Calculated properties

1. cubic WCr (Pm-3m), (110) facet, 10.6 Å thick film: DFT-PBEsol DOS within ~0.2 eV of EF 0.906 states/eV per atom
2. cubic CaPtSi (P213), (001) facet, 9.5 Å thick film: rMS-RPBEl DOS within ~0.2 eV of EF 0.565 states/eV per atom
3. tetragonal Ag8Al (I4/mmm), (001) facet, 6.1 Å thick film: SG4 (remark: doubtful: the k-mesh, or the interpolation on it, may be too coarse) DOS within ~0.2 eV of EF 0.288 states/eV per atom
4. tetragonal Ti5Ru3 (P4/mmm), (110) facet, 10.8 Å thick film: SOGGA DOS within ~0.2 eV of EF 0.748 states/eV per atom
5. trigonal Zr2Pd4ZnAl (P-3m1): DFT (LDA) DOS within ~0.2 eV of EF 0.642 states/eV per atom
6. hexagonal Sc2InSe (P63/mmc): hybrid DFT (HSE06) DOS within ~0.2 eV of EF 0.467 states/eV per atom
7. tetragonal MgLaAgSi2 (I-4m2), (100) facet, 8.5 Å thick film: r²SCAN+SOC DOS within ~0.2 eV of EF 0.554 states/eV per atom
8. tetragonal VPd5Au2 (I4/mmm), (100) facet, 9.8 Å thick film: DFT-PBEsol DOS within ~0.2 eV of EF 0.847 states/eV per atom, degree of spin polarisation around EF 34.00 %, largest single-site spin moment (m_max) 1.161 μ_B
9. Y2NiZn (Fm-3m), (110) surface, 4.8 Å film: DFT-PBEsol DOS within ~0.2 eV of EF 1.159 states/eV per atom
10. monoclinic Pd2Au3Sn2 (C2/m), (001) facet, 7.7 Å thick film: WC DOS within ~0.2 eV of EF 0.421 states/eV per atom
11. trigonal Sn3Ge4C (P3m1), (11-20) facet, 10.1 Å thick film: r²SCAN+rVV10 DOS within ~0.2 eV of EF 0.265 states/eV per atom
12. tetragonal Mg5AgIn4 (P4/mmm), (110) facet, 9.2 Å thick film: HSEsol (remark: doubtful: the run may have ended in a false, metastable or unconverged electronic or spin state) DOS within ~0.2 eV of EF 0.353 states/eV per atom
13. Co5Ni2, (001) slab, thickness ≈ 11 Å, indexed as {210} in the underlying cubic cell, Ru substituted for the outermost Co: hybrid DFT (HSE06) (remark: doubtful: the run may have ended in a false, metastable or unconverged electronic or spin state) DOS within ~0.2 eV of EF 0.308 states/eV per atom, degree of spin polarisation around EF -25.34 %, largest single-site spin moment (m_max) 2.139 μ_B
14. orthorhombic Sc3ZnN (Cmcm): hybrid DFT (HSE06) DOS within ~0.2 eV of EF 0.605 states/eV per atom
15. LaYBiTe (R3m), (11-20) surface, 9.0 Å film: r²SCAN+SOC DOS within ~0.2 eV of EF 0.584 states/eV per atom
16. tetragonal NiCu3 (I4/mmm): r²SCAN+rVV10 DOS within ~0.2 eV of EF 0.345 states/eV per atom